Q: What does r²SCAN+D4 give for Al5Bi2Se8Br5 [P3m1, no. 156]?
A: The calculated density is 4.63 g cm⁻³ and the energy above the convex hull of competing phases is 31 meV/atom.

Task: estimate the r2SCAN meta-GGA result for ScYGe [R3m, no. 160].
Answer: theoretical VBM–CBM gap 0.00 eV

Task: estimate the r2SCAN meta-GGA result for Al3Cu2SbTe4 [I-4m2, no. 119].
Answer: ΔHf -0.38 eV/atom

Task: estimate the GGA-PBE result for Cs7K7As2Te4 [P3m1].
Answer: cell volume per atom 51.0 A^3/atom

Task: estimate the r2SCAN meta-GGA result for TaCo [Pm-3m].
Answer: bulk elastic modulus 221 GPa

Task: estimate the r2SCAN meta-GGA result for RuMg2H6 [Fm-3m, no. 225].
Answer: calculated density 3.59 g cm⁻³, energy above the convex hull of competing phases -94 meV/atom and cohesive energy of the solid 3.04 eV/atom

Task: estimate the r²SCAN+rVV10 result for K7Si3C32F21 [P1, no. 1].
Answer: cell volume per atom 13.3 A^3/atom

Task: estimate the r²SCANh result for VFeO3 [R-3, no. 148].
Answer: magnetic moment 0.60 μB per atom
Experimentally, VFeO3 (phase not stated) has a saturation moment per atom of 0.03 μB (4.2 K, at 11 kG, weak net moment, vibrating coil magnetometer).

Q: What does HSE06 hybrid DFT give for magnesium tin nitride (MgSnN2) [Pmc2_1, no. 26]?
A: The cell volume per atom is 13.8 A^3/atom.

Task: estimate the r2SCAN meta-GGA result for TiLiSi2O6 [C2/c, no. 15].
Answer: maximum on-site magnetic moment 0.68 μB and Js 0.11 T

Q: What does r2SCAN meta-GGA give for In2Ni3 [Pnma, no. 62]?
A: The calculated density is 9.05 g cm⁻³, the energy above the convex hull of competing phases is 42 meV/atom, the cohesive energy of the solid is 3.89 eV/atom and the DOS(EF) is 0.44 per eV per atom.

Q: What does HSE06+D3 give for rhombohedral BiI3 [R-3]?
A: The magnetic moment is 0.00 μB per atom.

Q: What does GGA-PBE give for MgAgLiS2 [Pbcn, no. 60]?
A: The cell volume per atom is 21.9 A^3/atom.

Task: estimate the GGA-PBE result for LiBH4 [F-43m].
Answer: ΔHf -0.27 eV/atom
As measured, LiBH4 (Pnma) has a formation enthalpy of -190.8 kJ/mol, or -0.3296 eV/atom (298 K).

Q: What does GGA-PBE give for Ni2YGe2 [I4/mmm, no. 139]?
A: The magnetic moment is 0.00 μB per atom.

Q: What does r²SCAN+U give for Cr2MgK4F11 [P4_2/mmc, no. 131]?
A: The cell volume per atom is 14.8 A^3/atom.